Compound	System	Method	Bader charge on the reacting La atom in the transition state [e]	Bader charge on the reacting F atom in the transition state [e]	Bader charge on the reacting Al atom in the transition state [e]	Bader charge on the reacting Cl atom in the transition state [e]
(0001) LaF<sub>3</sub> surface	ligand transfer F* + AlCl3 → Cl* + AlFCl2, which hands Cl to a top La atom (originally bonded to 9 F), 1.33 nm² cell	r2SCAN+rVV10	2.36	-0.88	2.53	-0.76